Computed values

crystal, space group, case, measured, method, remark, result
Mg8Ag6Sn, -, "thin film exposing the (10-11) face, roughly 13 angstroms thick, using the ordered phase's crystallographic axes, outermost silver atoms replaced by palladium", -, HSE, -, workfunction 3.90 eV
layered perovskite Sr2RuO4, -, "point defect P_O (next to 1 Ru), 1/20 substitution", -, r²SCAN, -, average DOS within approximately ±0.4 eV of the Fermi level 0.577 states/eV per atom
HgZn3S4, R3m, "neutral Hg vacancy (site 2 of 2), 48-atom cell, from the pure elements", -, GGA-PBEsol, -, defect formation energy 1.75 eV
Zr3AlC2 MAX phase, -, "point defect Sn_Al, 1/6 substitution", -, r²SCAN+D3(BJ)+SOC, -, energy of substitution -1.00 eV
Hf3ZrS7Se, P3m1, "point defect V_S^{0} (site 4 of 7), supercell size: 36 atoms, reference: pure elements", -, LDA, doubtful: it includes the strain energy of another functional's geometry, defect formation energy 4.00 eV
La2Se3, R-3c, -, -, HSE, -, volume 33.4 Å3/atom
HfSnGe2O8, Cmmm, -, -, vdW-DF3-opt2, -, orientationally averaged effective hole mass (harmonic average) 1.542 m₀
(001)-oriented Pt8Ge surface, I4/mmm, 7.9 Å thick film, -, GGA-PBEsol, -, workfunction 5.56 eV
(0001)-oriented Sr3MnN3 surface, P6_3/m, 10.4 Å thick film, -, GGA-PBEsol, -, average DOS within approximately ±0.2 eV of the Fermi level 0.428 states/eV per atom; near-EF spin polarization 75.89 %; maximum site-projected spin moment 1.043 μ_B
PbSnSSe, P2/m, -, -, HISS+SOC, -, computed energy gap between occupied and unoccupied states 0.131 eV
NiFe, P63/mmc, "Pt substituting for Ni, 1 in 18", -, BEEF-vdW, -, average DOS within approximately ±0.4 eV of the Fermi level 1.012 states/eV per atom; near-EF spin polarization -52.90 %; maximum site-projected spin moment 2.556 μ_B
(100)-oriented V8Cr surface, I4/mmm, 17.7 Å thick film, -, GGA-PBEsol, -, computed electronic band gap 0.00 eV
(11-20)-oriented Sc4Au2CuGa surface, R-3m, 4.7 Å thick film, -, HSE, -, computed electronic band gap 0.00 eV
(110)-oriented HfTiSe4 surface, Imma, 7.7 Å thick film, -, vdW-DF-cx, -, valence band maximum below the vacuum level 5.34 eV
tetragonal LaNbO4, -, "point defect Ge_Nb, 1/8 substitution", -, GGA-PBEsol, -, energy of substitution 5.84 eV
Fe3Co3Ni, P1, "Cu substituting for Co (next to 4 Co, 6 Fe and 4 Ni), 1 in 12", -, r²SCAN, -, average DOS within approximately ±0.4 eV of the Fermi level 0.615 states/eV per atom; near-EF spin polarization -57.03 %; total magnetization of the cell 55.63 μ_B; maximum site-projected spin moment 2.834 μ_B
(110)-oriented MgY2Sc surface, P4/mmm, 9.9 Å thick film, -, LDA, -, workfunction 3.25 eV
(110)-oriented Pt4Ni surface, I4/m, 12.9 Å thick film, -, LDA, -, magnetic moment 0.24 μB per atom
Ti2NiAu, P4mm, "point defect Cu_Ni, 1/8 substitution", -, r²SCAN, -, energy of substitution 0.13 eV
Ba2CuTeO6, I4/mmm, -, -, GGA-PBEsol, "doubtful: the moment doesn't fit the electron count, so bands are partly filled on this k-mesh", average DOS within approximately ±0.4 eV of the Fermi level 0.243 states/eV per atom; maximum site-projected spin moment 0.583 μ_B
(11-20)-oriented NaLiO2 surface, P6_3/mmc, 6.6 Å thick film, -, GGA-PBEsol, -, valence band maximum below the vacuum level 3.61 eV
TaNb3B4, Pm-3m, -, -, MS-PBEl, -, average DOS within approximately ±0.4 eV of the Fermi level 0.210 states/eV per atom; mixing enthalpy with respect to Fm-3m TaB and Fm-3m NbB -1.363 meV atom⁻¹
CoGeTe, Pbca, "(001) surface, 11.0 Å film", "bulk CoGeTe (orthorhombic, Pbca): band gap 0.6 eV (approximate)", WC, -, computed electronic band gap 0.21 eV
NbCoNiAl, F-43m, "(110) surface, 6.3 Å film", -, GGA-PBEsol, -, magnetic moment 0.00 μB per atom
(001)-oriented Ti4CrN5 surface, I4/mmm, 10.4 Å thick film, -, HSE, not the ground state, workfunction 2.49 eV
CdAt2, C2/m, -, -, r²SCAN+rVV10, -, volume 38.7 Å3/atom
P, Amm2, "neutral P vacancy (site 4 of 4), 24-atom cell", -, r²SCAN+D3(BJ), -, total magnetization of the cell 1 μ_B; maximum site-projected spin moment 0.289 μ_B
(010)-oriented Mg2CuNiGe2 surface, Ibam, 6.2 Å thick film, -, HSE, -, computed electronic band gap 0.00 eV
MgZn5S5Se, Pm, -, -, HSE, -, computed maximum gap around the Fermi energy 3.018 eV; computed energy gap between occupied and unoccupied states 3.018 eV
Ba4Sn2Bi5, P2/m, -, -, AM05, -, average DOS within approximately ±0.4 eV of the Fermi level 0.505 states/eV per atom
HBiSe2O6, Cc, "sheet, 1 layer", -, LDA, -, orientationally averaged effective hole mass (harmonic average) 2.554 m₀
AgGa2S3I, Cm, -, -, HISS, -, computed maximum gap around the Fermi energy 2.572 eV; computed energy gap between occupied and unoccupied states 2.572 eV